We ran DFT-r2SCAN on RhPd2In4 (I4/mmm) and found that its reflectivity (450 nm) is 47 %, its reflectivity (550 nm) is 44 %, its reflectivity (633 nm) is 42 % and its reflectivity (650 nm) is 43 %.
We ran DFT-r2SCAN on CuSc₂Se₄ (Fd3̄m, #227) and found that its reflectivity (450 nm) is 36 %, its reflectivity (550 nm) is 25 %, its reflectivity (633 nm) is 18 % and its reflectivity (650 nm) is 18 %.
When Ca₃Ni₂Si₄ (C2/m, #12) is calculated with DFT-r2SCAN, the reflectivity (450 nm) is 38 %, the reflectivity (550 nm) is 50 %, the reflectivity (633 nm) is 51 % and the reflectivity (650 nm) is 51 %.
We ran DFT-r2SCAN on AgAuZn (P6₃/mmc, #194) and found that its reflectivity (450 nm) is 77 %, its reflectivity (550 nm) is 86 %, its reflectivity (633 nm) is 86 % and its reflectivity (650 nm) is 86 %.
We ran DFT-r2SCAN on ScHfPdCu (F-43m) and found that its reflectivity (450 nm) is 28 %, its reflectivity (550 nm) is 36 %, its reflectivity (633 nm) is 55 % and its reflectivity (650 nm) is 57 %.
When Zr₂VRh (P4/mmm, #123) is calculated with DFT-r2SCAN, the reflectivity (450 nm) is 47 %, the reflectivity (550 nm) is 53 %, the reflectivity (633 nm) is 58 % and the reflectivity (650 nm) is 59 %.
We ran DFT-r2SCAN on Ba₂CaCu₂ (P4/mbm, #127) and found that its reflectivity (450 nm) is 47 %, its reflectivity (550 nm) is 52 %, its reflectivity (633 nm) is 59 % and its reflectivity (650 nm) is 62 %.
We ran DFT-r2SCAN on Sr₃Pt₂Cu₄ (C2/m, #12) and found that its reflectivity (450 nm) is 47 %, its reflectivity (550 nm) is 41 %, its reflectivity (633 nm) is 42 % and its reflectivity (650 nm) is 42 %.
We ran DFT-r2SCAN on YZrPt (Pnma, #62) and found that its reflectivity (450 nm) is 42 %, its reflectivity (550 nm) is 47 %, its reflectivity (633 nm) is 50 % and its reflectivity (650 nm) is 50 %.
We ran DFT-r2SCAN on Ba4RhGa3 (Pmm2) and found that its reflectivity (450 nm) is 49 %, its reflectivity (550 nm) is 50 %, its reflectivity (633 nm) is 50 % and its reflectivity (650 nm) is 49 %.
We ran DFT-r2SCAN on MnRuIrSi (F-43m) and found that its reflectivity (450 nm) is 46 %, its reflectivity (550 nm) is 47 %, its reflectivity (633 nm) is 52 % and its reflectivity (650 nm) is 53 %.
When MgNb₄Pt₅ (P4/mmm, #123) is calculated with DFT-r2SCAN, the reflectivity (450 nm) is 54 %, the reflectivity (550 nm) is 62 %, the reflectivity (633 nm) is 65 % and the reflectivity (650 nm) is 66 %.
We ran DFT-r2SCAN on TiNi₂Au (Pmmn, #59) and found that its reflectivity (450 nm) is 63 %, its reflectivity (550 nm) is 56 %, its reflectivity (633 nm) is 58 % and its reflectivity (650 nm) is 57 %.
When Nb2P5 (Pnma) is calculated with DFT-r2SCAN, the reflectivity (450 nm) is 45 %, the reflectivity (550 nm) is 45 %, the reflectivity (633 nm) is 45 % and the reflectivity (650 nm) is 45 %.
We ran DFT-r2SCAN on V2Ni6Pd (C2/m) and found that its reflectivity (450 nm) is 71 %, its reflectivity (550 nm) is 71 %, its reflectivity (633 nm) is 71 % and its reflectivity (650 nm) is 70 %.
When TiVMn₂ (P4/mmm, #123) is calculated with DFT-r2SCAN, the reflectivity (450 nm) is 47 %, the reflectivity (550 nm) is 46 %, the reflectivity (633 nm) is 48 % and the reflectivity (650 nm) is 49 %.
When Y₃NiAl (Pnma, #62) is calculated with DFT-r2SCAN, the reflectivity (450 nm) is 54 %, the reflectivity (550 nm) is 55 %, the reflectivity (633 nm) is 54 % and the reflectivity (650 nm) is 54 %.
We ran DFT-r2SCAN on Cu2AlTeSe2 (Cmc21) and found that its reflectivity (450 nm) is 23 %, its reflectivity (550 nm) is 15 %, its reflectivity (633 nm) is 13 % and its reflectivity (650 nm) is 12 %.
When Ta₃V₃C (Fd3̄m, #227) is calculated with DFT-r2SCAN, the reflectivity (450 nm) is 55 %, the reflectivity (550 nm) is 60 %, the reflectivity (633 nm) is 60 % and the reflectivity (650 nm) is 60 %.
When Ni₃Au₂Ga₈ (Cmmm, #65) is calculated with DFT-r2SCAN, the reflectivity (450 nm) is 56 %, the reflectivity (550 nm) is 60 %, the reflectivity (633 nm) is 64 % and the reflectivity (650 nm) is 64 %.
When Sr₂PtAu₃In₄ (P4̄m2, #115) is calculated with DFT-r2SCAN, the reflectivity (450 nm) is 60 %, the reflectivity (550 nm) is 70 %, the reflectivity (633 nm) is 73 % and the reflectivity (650 nm) is 73 %.
We ran DFT-r2SCAN on Fe₃Co₄Ir (P4/mmm, #123) and found that its reflectivity (450 nm) is 52 %, its reflectivity (550 nm) is 55 %, its reflectivity (633 nm) is 58 % and its reflectivity (650 nm) is 59 %.
When CaPdCd (Pnma, #62) is calculated with DFT-r2SCAN, the reflectivity (450 nm) is 52 %, the reflectivity (550 nm) is 64 %, the reflectivity (633 nm) is 67 % and the reflectivity (650 nm) is 67 %.
When MoNiP8 (P-31c) is calculated with DFT-r2SCAN, the reflectivity (450 nm) is 48 %, the reflectivity (550 nm) is 49 %, the reflectivity (633 nm) is 52 % and the reflectivity (650 nm) is 52 %.
We ran DFT-r2SCAN on Ca₂CuRhN₂ (Pmmm, #47) and found that its reflectivity (450 nm) is 32 %, its reflectivity (550 nm) is 39 %, its reflectivity (633 nm) is 43 % and its reflectivity (650 nm) is 43 %.
When BaIn₂Ga₄ (Immm, #71) is calculated with DFT-r2SCAN, the reflectivity (450 nm) is 65 %, the reflectivity (550 nm) is 66 %, the reflectivity (633 nm) is 65 % and the reflectivity (650 nm) is 64 %.
We ran DFT-r2SCAN on MoPt₆Ga (P4/mmm, #123) and found that its reflectivity (450 nm) is 63 %, its reflectivity (550 nm) is 62 %, its reflectivity (633 nm) is 61 % and its reflectivity (650 nm) is 60 %.
We ran DFT-r2SCAN on Ca3ScHf2As6 (C2/m) and found that its reflectivity (450 nm) is 29 %, its reflectivity (550 nm) is 42 %, its reflectivity (633 nm) is 41 % and its reflectivity (650 nm) is 40 %.
When La₂Rh₃AuGe₄ (P4̄m2, #115) is calculated with DFT-r2SCAN, the reflectivity (450 nm) is 43 %, the reflectivity (550 nm) is 43 %, the reflectivity (633 nm) is 49 % and the reflectivity (650 nm) is 50 %.
When SrMgCu2Zn (Imm2) is calculated with DFT-r2SCAN, the reflectivity (450 nm) is 58 %, the reflectivity (550 nm) is 75 %, the reflectivity (633 nm) is 76 % and the reflectivity (650 nm) is 76 %.
We ran DFT-r2SCAN on Nb₂V₃Al (P6₃/mmc, #194) and found that its reflectivity (450 nm) is 58 %, its reflectivity (550 nm) is 58 %, its reflectivity (633 nm) is 60 % and its reflectivity (650 nm) is 60 %.
We ran DFT-r2SCAN on Sc5Co4In (P4/mmm) and found that its reflectivity (450 nm) is 50 %, its reflectivity (550 nm) is 46 %, its reflectivity (633 nm) is 44 % and its reflectivity (650 nm) is 44 %.